- RuCuZn₂(11-20) surface (R-3m, rhombohedral), 13.4 Å film: DFT-r2SCAN N(E) within ~0.2 eV of EF 0.542 states/eV per atom
- V₃Co (Pm-3n, cubic), cobalt-site ruthenium, 1 in 8: DFT-PBEsol N(E) within ~0.4 eV of EF 0.993 states/eV per atom